| Crystal | Space group | Method | E_f [eV/atom] |
|---|---|---|---|
| K2PaCl6 | P21/c, #14 | r2SCAN+rVV10 | -2.34 |
| Ti2Ge3Si | C2, #5 | r2SCAN meta-GGA | -0.41 |
| Sr2SmNbO6 | P21/c, #14 | r2SCAN meta-GGA | -3.33 |
| ZnFe3N4 | P-43m | r2SCAN meta-GGA | -0.05 |
| LaRh3O6 | C2/m, #12 | r2SCAN meta-GGA | -1.62 |
| K4W4O13 | Cmcm | r2SCAN meta-GGA | -2.35 |
| Cu2W2O7 | P-1, #2 | r2SCAN meta-GGA | -1.73 |
| TlBi7In3IrTa4O28 | P1, #1 | HSE06 hybrid DFT | -1.75 |
| RbCu2TaSe4 | I-4m2, #119 | r2SCAN+rVV10 | -0.82 |
| Cu2CdGeO4 | I-42m, #121 | r2SCAN+rVV10 | -1.09 |
| ZnMnO2 | I41/amd, #141 | HSE06 hybrid DFT | -1.64 |
| LiAgF4 | P21/c, #14 | r2SCAN+rVV10 | -1.91 |